Li2MgCl4 [Imma, no. 74] was studied in r2SCAN+U, scaled to measurement, where its energy of Mn²⁺'s emission from r2SCAN+U equals 1.96 eV. MgInCl3 [Pnma] was studied in r2SCAN+U, scaled to measurement, where its energy of Mn²⁺'s emission from r2SCAN+U equals 1.78 eV. Cs3CdCl5 [I4/mcm, no. 140] was studied in r2SCAN+U, scaled to measurement, where its energy of Mn²⁺'s emission from r2SCAN+U equals 2.32 eV. Within r2SCAN+U, scaled to measurement, Ac2ZnGeO6 [Fm-3m] is found to have an energy of Mn²⁺'s emission from r2SCAN+U of 1.77 eV. K2CdP2O7 [C2/c] was studied in r2SCAN+U, scaled to measurement, where its energy of Mn²⁺'s emission from r2SCAN+U equals 2.17 eV. Within r2SCAN+U, scaled to measurement, LiZn2GaO4 [I-42m] is found to have an energy of Mn²⁺'s emission from r2SCAN+U of 2.42 eV. cubic perovskite CsCaCl3 [Pm-3m] was studied in r2SCAN+U, scaled to measurement, where its energy of Mn²⁺'s emission from r2SCAN+U equals 2.23 eV. Within r2SCAN+U, scaled to measurement, defect chalcopyrite CdAl2Se4 [I-4] (ion: Mn2+) is found to have an energy of Mn²⁺'s emission from r2SCAN+U of 2.20 eV.